First-principles data

Task: estimate the RPBE result for Hf$_{3}$Zr$_{3}$Os$_{4}$Hg$_{3}$ (001) (I4mm, No. 107).
Answer: DFT (RPBE) adsorption energy for H* 0.31 eV

Task: estimate the RPBE result for the (001) surface of CoSiTe (Pbca).
Answer: DFT (RPBE) adsorption energy for H* -0.09 eV

Q: What does RPBE give for Fe$_{9}$Zn (001) (Cmmm, No. 65)?
A: The DFT (RPBE) adsorption energy for H* is -0.58 eV, the DFT (RPBE) adsorption energy for N* is -1.04 eV and the RPBE adsorption energy difference E$_{ads}$(H) − E$_{ads}$(N) is 0.46 eV.

Task: estimate the RPBE result for CoNi$_{9}$ (010) (Cmc2$_{1}$, No. 36).
Answer: DFT (RPBE) adsorption energy for H* -0.40 eV, OH adsorption energy using the revised PBE functional of Hammer, Hansen and Nørskov -0.19 eV and RPBE adsorption energy of H relative to that of OH -0.21 eV

Q: What does RPBE give for the (110) surface of GdNi7O12 (Im-3)?
A: The DFT (RPBE) adsorption energy for H* is -1.51 eV, the DFT (RPBE) adsorption energy for Cl* is -0.03 eV and the RPBE adsorption energy difference E$_{ads}$(H) − E$_{ads}$(Cl) is -1.48 eV.

Q: What does RPBE give for the (10-10) surface of MnGe (P63/mmc) (slab: large)?
A: The DFT (RPBE) adsorption energy for H* is -0.20 eV, the DFT (RPBE) adsorption energy for N* is 0.57 eV and the RPBE adsorption energy difference E$_{ads}$(H) − E$_{ads}$(N) is -0.77 eV.

Q: What does RPBE give for Y$_{3}$AlBr$_{3}$ (100) (Pm$\bar{3}$m, No. 221)?
A: The DFT (RPBE) adsorption energy for H* is -0.13 eV.

Task: estimate the RPBE result for the (001) surface of HfRu2Si2 (I4/mmm).
Answer: DFT (RPBE) adsorption energy for H* -0.15 eV

Q: What does RPBE give for TiPt$_{2}$Cd (001) (P4/mmm, No. 123)?
A: The DFT (RPBE) adsorption energy for H* is 0.06 eV.

Task: estimate the RPBE result for Mn$_{5}$RuN$_{2}$ (010) (Cmmm, No. 65) (slab: large).
Answer: DFT (RPBE) adsorption energy for H* -0.11 eV, DFT (RPBE) adsorption energy for N* -0.70 eV and RPBE adsorption energy difference E$_{ads}$(H) − E$_{ads}$(N) 0.59 eV

Q: What does RPBE give for YMgNi$_{4}$ (100) (F$\bar{4}$3m, No. 216)?
A: The DFT (RPBE) adsorption energy for H* is -0.80 eV, the DFT (RPBE) adsorption energy for N* is -0.38 eV and the RPBE adsorption energy difference E$_{ads}$(H) − E$_{ads}$(N) is -0.41 eV.

Q: What does RPBE give for Ir$_{4}$Zn$_{3}$Ga (110) (Im$\bar{3}$m, No. 229)?
A: The DFT (RPBE) adsorption energy for H* is -0.55 eV, the OH adsorption energy using the revised PBE functional of Hammer, Hansen and Nørskov is 0.47 eV and the RPBE adsorption energy of H relative to that of OH is -1.02 eV.